Within DFT-PBE, Ge1 O4 Si1 [C2] is found to have a unit-cell parameter a of 9.006 Å, a lattice parameter b of 5.093 Å, a c-axis length of 8.512 Å, a mass density of 2.802 g/cc and a conventional-cell β of 90.96 °.